Simulation summary

Within PW6B95-D3(BJ)//ωB97X-D3(BJ), the gas-phase ligand exchange SiCl(CH3)3 + Si2H6 → SiHCl(CH3)2 + CH3SiH2SiH3 (remark: not checked against measurements) is found to have an activation enthalpy at 298 K (from separated reactants, singlet path) of 263.7 kJ/mol.